Task: estimate the GLLB-SC result for HgCdMg2Te4 (Cm) (+2% biaxial strain in the (010) plane).
Answer: conduction-band effective mass 0.14 m_0

Q: What does DFT (PBE) give for TlAgTeO3 (Iba2) (+2.25% shear strain between [100] and [010])?
A: The conduction-band effective mass is 0.57 m_0.

Q: What does PBEsol+D3 give for GaIn3Se3S (P3m1)?
A: The conduction-band effective mass is 0.08 m_0.

Task: estimate the LAK result for K4Cl3Br (Pmmm) (+2.4% biaxial strain in the (010) plane).
Answer: conduction-band effective mass 0.39 m_0

Task: estimate the DFT (PBE) result for SrBiCuS3 (Cmcm) (remark: doubtful).
Answer: conduction-band effective mass 0.36 m_0

Task: estimate the WC result for InSc3N4 (Pm-3m) (-2.4% biaxial strain in the (001) plane, other dimensions held) (remark: doubtful: the gap is so narrow that the bands may be inverted).
Answer: conduction-band effective mass 0.26 m_0

Task: estimate the DFT (PBEsol) result for MgZn4O5 (R3m) (+3% biaxial strain in the (0001) plane, other dimensions held).
Answer: conduction-band effective mass 0.17 m_0

Q: What does DFT (PBEsol) give for NbAlCa2S6 (R3) (remark: doubtful)?
A: The conduction-band effective mass is 0.98 m_0.

Task: estimate the r²SCAN+D3(BJ)-ATM result for MoWS2Se2 (P-6m2).
Answer: conduction-band effective mass 0.41 m_0

Q: What does DFT-LDA give for In2GaBN4 (Pm)?
A: The conduction-band effective mass is 0.16 m_0.

Task: estimate the DFT-LDA result for PbBi2TiO6 (R3) (remark: doubtful).
Answer: conduction-band effective mass 0.90 m_0

Task: estimate the MS2 result for Mg2GeHfO6 (Cc).
Answer: conduction-band effective mass 0.41 m_0

Q: What does DFT (PBEsol) give for KCsGe2Cl6 (P4/mmm)?
A: The conduction-band effective mass is 0.12 m_0.

Task: estimate the DFT (PBEsol) result for SnZrBa2O6 (P4/mmm).
Answer: conduction-band effective mass 0.31 m_0

Q: What does DFT (PBE) give for MgZnAl4O8 (F-43m) (+0.75% biaxial strain in the (001) plane)?
A: The conduction-band effective mass is 0.35 m_0.

Task: estimate the DFT (PBEsol) result for cesium hexachlorostannate(IV) (Cs2SnCl6) (Fm-3m) (at 1 GPa).
Answer: conduction-band effective mass 0.48 m_0

Q: What does r2SCAN meta-GGA give for VZnO3 (Cmcm) (remark: doubtful)?
A: The conduction-band effective mass is 1.85 m_0.

Q: What does optB88-vdW give for lithium niobite (LiNbO2) (+2% biaxial strain in the (11-20) plane)?
A: The conduction-band effective mass is 1.42 m_0.

Task: estimate the DFT (PBEsol) result for Si5GeN8 (Cc) (+2.25% shear strain between [001] and [010]).
Answer: conduction-band effective mass 0.51 m_0

Q: What does optB86b-vdW give for a sheet of SiPS3?
A: The conduction-band effective mass is 1.18 m_0.

Q: What does r2SCAN meta-GGA give for TaNa2AsO6 (R-3)?
A: The conduction-band effective mass is 0.45 m_0.

Q: What does PBE+D3(BJ) give for LiNaS2 (P3m1) (+0.75% biaxial strain in the (0001) plane) (remark: doubtful: the differences between the cells may be largely numerical noise or rounding)?
A: The conduction-band effective mass is 0.56 m_0.

Task: estimate the DFT (PBE) result for zirconium titanate (ZrTiO4) (Pc) (remark: doubtful).
Answer: conduction-band effective mass 2.01 m_0

Q: What does DFT-LDA give for tin dibromide (SnBr2) (Pnma) (on the lattice of SnCl2)?
A: The conduction-band effective mass is 0.45 m_0.

Task: estimate the DFT-LDA result for GaIn2P3 (Cm) (Cm order).
Answer: conduction-band effective mass 0.07 m_0

Task: estimate the r²SCAN+D3(BJ)-ATM result for titanium orthosilicate (TiSiO4) (F-43m).
Answer: conduction-band effective mass 3.77 m_0

Task: estimate the DFT (PBE) result for Hf2LaKO6 (Pmm2) (remark: doubtful).
Answer: conduction-band effective mass 0.88 m_0

Q: What does DFT (PBE) give for tetragonal lead titanium oxide (P4mm) (+3% uniaxial strain along [001], other dimensions held) (remark: doubtful: it relaxed to a cell whose proportions differ from the given one's by over 8%)?
A: The conduction-band effective mass is 1.02 m_0.

Q: What does revPBE+D3 give for disilver carbonate (Ag2CO3) (P-1) (on the lattice of Na2CO3)?
A: The conduction-band effective mass is 0.54 m_0.

Task: estimate the r2SCAN meta-GGA result for In3PAs2 (Imm2).
Answer: conduction-band effective mass 0.03 m_0

Task: estimate the rev-vdW-DF2 result for ZnSn3O4 (R3m) (at 0.5 GPa).
Answer: conduction-band effective mass 0.64 m_0

Q: What does DFT (PBE) give for ZnSnO3 (R3c) (+3% biaxial strain in the (0001) plane)?
A: The conduction-band effective mass is 0.15 m_0.